r²SCAN+U gives BaPb2F6 (P-3m1) a compression modulus of 71 GPa. r2SCAN meta-GGA gives LuIn3O6 (P-3) a compression modulus of 173 GPa. r2SCAN meta-GGA predicts that Li7AlNb2O10 (P1) has a compression modulus of 112 GPa. r2SCAN meta-GGA gives Hf2NbSi2 (P4/mbm) a compression modulus of 168 GPa. r2SCAN meta-GGA predicts that Dy8Si8O27 (P2/m) has a compression modulus of 151 GPa. GGA-PBEsol predicts that ThHfC2 (R-3m) has a compression modulus of 184 GPa. r2SCAN meta-GGA gives Th5N6H2 (R-3m) a compression modulus of 137 GPa. r²SCAN+U gives MgTi3O6 (R-3) a compression modulus of 154 GPa. r2SCAN meta-GGA predicts that RhPt3Sb4 (P-3m1) has a compression modulus of 141 GPa. r2SCAN meta-GGA predicts that CsScThBTe2 (P3m1) has a compression modulus of 45 GPa. r2SCAN meta-GGA predicts that CaSc8SiS10 (P1) has a compression modulus of 74 GPa. r2SCAN meta-GGA predicts that Zn3Ga10GeAs14 (C2) has a compression modulus of 70 GPa. r²SCAN+U gives Gd7Cu16TaO32 (C2) a compression modulus of 174 GPa. r2SCAN meta-GGA predicts that Ac3MnSi5 (Fdd2) has a compression modulus of 71 GPa. r²SCAN+rVV10 gives La4YAu2Bi (C2/m) a compression modulus of 54 GPa. r²SCAN+rVV10 gives ordered W0.5Mo0.5Se2 (P-6m2) a compression modulus of 51 GPa. r2SCAN meta-GGA predicts that Na3OCl (Pm-3m) has a compression modulus of 37 GPa. r2SCAN meta-GGA gives Ta2W2C3 (Pmc21) a compression modulus of 329 GPa. r2SCAN meta-GGA gives YMo15C8 (P1) a compression modulus of 281 GPa. r²SCAN+rVV10 predicts that TlBaCaY(C2O4)4·8H2O (I-4) has a compression modulus of 30 GPa. r²SCAN+rVV10 gives α-Na2MoO4 a compression modulus of 64 GPa. r²SCAN+rVV10 gives Cu2InTe2 (I4/mmm) a compression modulus of 38 GPa. r2SCAN meta-GGA predicts that MgSeO3·2H2O (P21/c) has a compression modulus of 49 GPa. r2SCAN meta-GGA gives SrRh3O6 (Cmcm) a compression modulus of 107 GPa.